First-principles data

Compound, Theory, Grain boundary segregation energy per defect [eV], γGB [J/m²]
a Σ13(510) grain boundary in Mo with C in hole 1, "HSE06 (on a learned potential's structure, coarse mesh)", -2.67, 0.46